DFT results

formula; space group; case; functional; result
BeInAlS4; I-4; -; MACE-MPA-0 (machine-learned potential); volume 21.5 Å³/atom
barium yttrium copper selenide (BaYCuSe3); Cmcm; (001) in-plane biaxial strain of -1%; r2SCAN-L; calculated smallest direct gap 1.356 eV
VPtS3Se; P3m1; -; rVV10; "density of states within about 0.2 eV of the Fermi level 0.328 states/eV per atom; spin polarisation near the Fermi level 81.02 %; shear modulus (Hill average) 24.68 GPa; Young's modulus (Hill average) 62.59 GPa; elastic constant C11 134.4 GPa; elastic constant C12 48.56 GPa"
intermetallic PdCuSn4; P4/mmm; -; HSE06; volume 22.5 Å³/atom
HgYAuGa; F-43m; -; PBEsol; lowest optical phonon at the zone centre (negative if imaginary) 86.84 cm⁻¹
K2Li2MgZnTe4; Cm; -; TASK; calculated band gap 2.55 eV
cadmium zinc selenide (Cd3ZnSe4); P-43m; -; AM05; calculated band gap 0.69 eV
In4P2AsSb; P3m1; (0001) in-plane biaxial strain of -2%; vdW-DF2; volume 31.3 Å³/atom
Ga2At3; I41/amd; -; r²SCAN; lowest optical phonon at the zone centre (negative if imaginary) -49.92 cm⁻¹
WPdPt; Cmcm; +1.2% biaxial strain in the (100) plane; revTPSS; density of states within about 0.2 eV of the Fermi level 0.633 states/eV per atom
potassium silver tin chloride (KAgSnCl6); P312; -; PET-OMat-S (machine-learned potential); "elastic constant C44 4.69 GPa; Poisson's ratio (Hill average) 0.361; longitudinal speed of sound in a polycrystal 2.563 km/s; transverse speed of sound in a polycrystal 1.194 km/s; elastic Debye temperature 126.8 K"
intermetallic Pt2CuLi; Fm-3m; -; PET-MAD-S 1.6 (machine-learned potential); "shear modulus (Hill average) 49.91 GPa; Young's modulus (Hill average) 135.7 GPa; elastic constant C11 184.3 GPa; elastic constant C12 149.4 GPa; elastic constant C44 97.43 GPa; Poisson's ratio (Hill average) 0.360"
Ga2TeSe; P-6m2; -; PET-OMAD-S+D3(BJ) (machine-learned potential); volume 25.3 Å³/atom
intermetallic CaZn2GaAl; Imm2; -; r²SCAN; formation energy -0.38 eV/atom
SnSiO4; Cmmm; -; MS2; calculated smallest direct gap 2.668 eV
Sr2SCl2; R-3m; -; LDA; lowest optical phonon at the zone centre (negative if imaginary) 80.91 cm⁻¹